Computed values

[r²SCAN+rVV10] Ca-Sn co-doped wurtzite GaN with 25% Ca and 25% Sn on the cation sites, zero stress, single Ga24Ca12Sn12N48 SQS, homogeneous polarization switching via the nonpolar h-BN-like phase (remark: this method missed its lab check; real films switch at far lower fields): Ec (intrinsic, max. path slope, forward) = 23.5 MV/cm, intrinsic coercive field for backward switching, from the steepest slope of the energy path = 21.2 MV/cm
[DFT-LDA] ZrO2 (polar orthorhombic, No. 29) doped with Ca and W on 6.25% and 6.25% of the cation sites respectively, zero stress, one Zr28Ca2W2O64 SQS supercell, coherent switching path through the t-phase (remark: the same calculation in r2SCAN+rVV10 missed its lab check; real films switch at far lower fields): Ec (intrinsic, max. path slope, forward) = 7.8 MV/cm, intrinsic coercive field for backward switching, from the steepest slope of the energy path = 8.7 MV/cm
[GGA-PBEsol] Pca2₁ ZrO2 with an uncompensated oxygen-vacancy concentration of 1.56% of the O sublattice, (111) film, +2% biaxial, Zr32O63 cell, coherent reversal (tetragonal pathway) (remark: the same calculation in r2SCAN+rVV10 missed its lab check; real films switch at far lower fields): Ec (intrinsic, max. path slope, forward) = 8.5 MV/cm, intrinsic coercive field for backward switching, from the steepest slope of the energy path = 8.1 MV/cm
[r²SCAN+rVV10] wurtzite ZnO with 8.33% Be on the cation sublattice, film orientation (0001), biaxial strain +2%, one Zn44Be4O48 SQS, switching path: uniform, via layered hexagonal (remark: this method missed its lab check; real films switch at far lower fields): Ec (intrinsic, max. path slope, forward) = 21.8 MV/cm, intrinsic coercive field for backward switching, from the steepest slope of the energy path = 21.6 MV/cm
[r²SCAN+rVV10] polar orthorhombic (Pca21) Hf0.5Zr0.5O2 with La on 6.25% of the cation sites, compensating vacancies on 1.56% of the O sites and uncompensated vacancies on 3.12% of the O sites, stress-free, one quasi-random Hf15Zr15La2O61 cell, uniform polarization reversal with oxygen crossing the cation planes, through Pbcm (remark: this method missed its lab check; real films switch at far lower fields): Ec (intrinsic, max. path slope, forward) = 16.1 MV/cm, intrinsic coercive field for backward switching, from the steepest slope of the energy path = 14.6 MV/cm
[DFT-LDA] Sr-Si co-doped wurtzite GaN with 4.17% Sr and 4.17% Si on the cation sites, zero stress, single Ga44Sr2Si2N48 SQS, homogeneous polarization switching via the nonpolar h-BN-like phase (remark: the same calculation in r2SCAN+rVV10 missed its lab check; real films switch at far lower fields): Ec (intrinsic, max. path slope, forward) = 43.5 MV/cm, intrinsic coercive field for backward switching, from the steepest slope of the energy path = 44.2 MV/cm
[r2SCAN meta-GGA] orthorhombic Pca2₁ ZrO2, biaxial strain +1% in the (101) film plane, domain-wall-free polarization switching through the t-phase (remark: the same calculation in r2SCAN+rVV10 missed its lab check; real films switch at far lower fields): Ec (intrinsic, max. path slope, forward) = 9.9 MV/cm, intrinsic coercive field for backward switching, from the steepest slope of the energy path = 9.8 MV/cm
[r2SCAN meta-GGA] Zn-Zr co-doped wurtzite AlN with 8.33% Zn and 8.33% Zr on the cation sites, film orientation (0001), biaxial strain -3%, one Al40Zn4Zr4N48 SQS, switching path: uniform, via layered hexagonal (remark: the same calculation in r2SCAN+rVV10 missed its lab check; real films switch at far lower fields): Ec (intrinsic, max. path slope, forward) = 47.7 MV/cm, intrinsic coercive field for backward switching, from the steepest slope of the energy path = 46.9 MV/cm